Computed values

* triclinic MoRe2Se4 in P-1, H_i: the study of a defect (r2SCAN+rVV10, against HSE06's band edges) defect formation energy E_f (EF at midgap, most favorable chemical potentials) 1.94 eV
* tetragonal YPdAs in P4/nmm: r2SCAN+rVV10 ρ 7.68 g/cm³, energy relative to competing phases 64 meV/atom, crystal binding energy relative to isolated atoms 5.21 eV/atom, electronic density of states at the Fermi level N(EF) 0.05 per eV per atom
* rhombohedral CuNF(11-23) in R-3m: r2SCAN+D4 (remark: perhaps lowered by a distortion) surface energy 0.24 J/m2
* LiInSiO4 olivine: r²SCAN magnetization M 0.00 μ_B/atom